Computed values

We ran r²SCAN on Mg3Zr12N16 [Im-3m] and found that its transparency bandwidth above the lowest plasmon energy is 0.12 eV, its hyperbolic window width ΔE is 0.00 eV, its C*_ab is 5, its CIELAB lightness is 40, its colour coordinate a* is -2 and its b* is -5.
We ran r²SCAN on Hf2CO [P4/mmm] and found that its computed energy band gap is 0.00 eV.
We ran GGA-PBEsol on the (11-24) face of SrCu2Al [P6_3/mmc] and found that its work function Φ is 3.38 eV.
When the (10-14) face of LuInN2 [R-3m] is calculated with r2SCAN+rVV10, the E_vac − E_VBM is 4.03 eV.
We ran r2SCAN+rVV10 on TmS2 [P4/nmm] and found that its reflectance difference between polarizations at 1064 nm is 72 points.
When YMg5Pd [Cmcm] is calculated with r²SCAN, the enthalpy of formation is -0.32 eV atom⁻¹.
When BeZnP4 [P4_1] is calculated with r2SCANh, the high-frequency dielectric constant ε_∞ is 8.26, the lowest zone-centre optical mode frequency is 71 1/cm and the maximum phonon frequency ω_max at Γ (with NAC) is 594 1/cm.
When Pt2SbTe2 [P6_3/mmc] (spin-orbit: if heavy) is calculated with the Boltzmann equation for a metal (on r2SCAN's electron-phonon coupling, with PBEsol's spin-orbit correction), the ρ_ph(300 K) from r2SCAN with any SOC correction is 42.45 μΩ cm, the ρ_ph(300 K) along the most conductive axis is 36.54 μΩ cm, the ratio of the resistivity along the least conductive direction to that along the most conductive is 1.72, the electronic mean free path ℓ at room temperature from r²SCAN, with any spin–orbit coupling correction included is 6.8 nm, the r2SCAN Drude scattering time τ of electrons at room temperature, including any SOC correction is 12.6 fs and the r2SCAN resistivity of a square wire of width 8 nm at room temperature, including any spin-orbit correction is 62.9 μΩ cm.
When α-GeTe [R3m] is calculated with r2SCANh, the computed minimum vertical gap between the valence and conduction bands is 1.20 eV and the volumetric mass density is 5.92 g/cm³. When it is measured, the density is 6.2 g/cm³.
When RhTe2 [P-3m1] is calculated with LDA, the bulk modulus K is 72 GPa.
When the (02-21) face of MoTc [P-3m1] is calculated with r2SCAN+rVV10, the specific surface energy is 3.40 J m⁻².
We ran r²SCAN on Sc4BiS2 [Cmcm] and found that its volumetric mass density is 5.15 g/cm³, its E_hull (compound itself excluded from the hull) is 9 meV atom⁻¹, its atomization energy per atom is 4.96 eV atom⁻¹ and its density of states at the Fermi level is 0.38 per eV per atom.
We ran HSE on ZnTiN2 [I-42d] and found that its computed minimum vertical gap between the valence and conduction bands is 3.70 eV.
We ran r2SCAN+rVV10 on Rb2TeSeS [Cc] and found that its bulk modulus K is 19 GPa.
When Ti3N5 [P4/mmm] is calculated with r²SCAN, the volumetric mass density is 4.24 g/cm³, the E_hull (compound itself excluded from the hull) is 132 meV atom⁻¹, the atomization energy per atom is 6.11 eV atom⁻¹ and the density of states at the Fermi level is 0.43 per eV per atom.
We ran r2SCANh on Bi2Ti2O7 [P4_1] and found that its volume per atom is 12.9 Å3/atom.